DFT results

| Formula | Symmetry | Functional | zz component of the Sr electric-field-gradient tensor in its principal axis system [×10²¹ V/m²] | EFG asymmetry parameter η at the Sr site | Modulus of the strontium nuclear quadrupole coupling e²Qq/h [MHz] | Highest Sr NQR frequency [MHz] | zz component of the Cu electric-field-gradient tensor in its principal axis system [×10²¹ V/m²] | EFG asymmetry parameter η at the Cu site |
|---|---|---|---|---|---|---|---|---|
| CuSr2O2Cl2 | I4/mmm | r²SCAN+U | -0.165 | 0.00 | 1.22 | 0.203 | -9.89 | 0.00 |